First-principles data

simple hexagonal P
functional: r2SCAN+rVV10
crystallographic density Dx: 3.53 g/cc
ΔE vs. competing phases: 526 meV per atom
cohesive energy: 3.02 eV/atom
total DOS at the Fermi energy: 0.39 per eV per atom
measured: P (phase not stated): cohesive energy = 331 kJ/mol (atomization enthalpy at 0 K); P (yellow, I-43m): density = 1800 kg/m³, or 1.8 g/cm³

Sr2BC2N2(CN) (space group Cm, monoclinic)
functional: r2SCAN meta-GGA
crystallographic density Dx: 2.91 g/cc
cohesive energy: 5.62 eV/atom

K4CuSe3 (space group I4/m, tetragonal), ISPIN = 1
functional: r2SCAN meta-GGA
crystallographic density Dx: 3.43 g/cc
cohesive energy: 2.89 eV/atom
total DOS at the Fermi energy: 0.203 per eV per atom

Sr2Rh9B6 (space group P6/mmm, hexagonal)
functional: r2SCAN meta-GGA
crystallographic density Dx: 8.23 g/cc
ΔE vs. competing phases: -28 meV per atom
cohesive energy: 5.84 eV/atom
total DOS at the Fermi energy: 0.22 per eV per atom

Rb2CdO2 (space group Pbcn)
functional: GGA-PBE
crystallographic density Dx: 4.72 g/cc
ΔE vs. competing phases: -34 meV per atom
cohesive energy: 2.79 eV/atom

PHF2 (space group Cmc21, orthorhombic)
functional: r2SCAN+rVV10
crystallographic density Dx: 2.02 g/cc
ΔE vs. competing phases: 219 meV per atom
cohesive energy: 3.46 eV/atom

Mg2BeSe3 (space group Imm2, orthorhombic)
functional: r2SCAN meta-GGA
crystallographic density Dx: 3.55 g/cc
cohesive energy: 3.71 eV/atom

A15 Ti3Ir, ISPIN = 1
functional: r2SCAN meta-GGA
crystallographic density Dx: 8.95 g/cc
cohesive energy: 5.90 eV/atom
total DOS at the Fermi energy: 1.378 per eV per atom